* C–Ge pair in Ga₃₀In₆N₃₆: HSE06 configuration-coordinate curves (equal parabolas), with PBE+U band edges corrected to HSE06 barrier to hole capture 0.00864 eV
* Cd in Ga32In4N36: VASP (PBE+U) barrier to hole capture 0.0861 eV, luminescence energy 1.95 eV
* P in Al4Ga32N36: HSE06 configuration-coordinate curves (equal parabolas), with PBE+U band edges corrected to HSE06 barrier to hole capture 0.00436 eV
* barium in Al₁₈Ga₁₈N₃₆: HSE06 configuration-coordinate curves (equal parabolas), with PBE+U band edges corrected to HSE06 barrier to hole capture 0.646 eV